Simulation summary

Calculations on ZrTiMo2Si4 (Pmm2) (+2% uniaxial strain along [001]) with LDA (VWN) yield a density of states within about 0.2 eV of the Fermi energy of 0.651 states/eV per atom.

With PBEsol, we obtain for PtNi3GeSi3 (Pm) (-1.2% biaxial strain in the (010) plane) a density of states within about 0.2 eV of the Fermi energy of 0.297 states/eV per atom, an energy difference ΔE with respect to the unstrained lattice of 2.451 meV atom⁻¹ and a mean in-plane normal stress in the tension-positive convention of -2.591 GPa.

With r2SCAN, we obtain for TiNbRu4IrAl3 (Amm2) (biaxially strained by -2.25% in the (100) plane, cell otherwise fixed) (remark: doubtful) a density of states within about 0.2 eV of the Fermi energy of 0.345 states/eV per atom.

With TPSS, we obtain for Sn5C4Ge (P3m1) a density of states within about 0.2 eV of the Fermi energy of 0.344 states/eV per atom.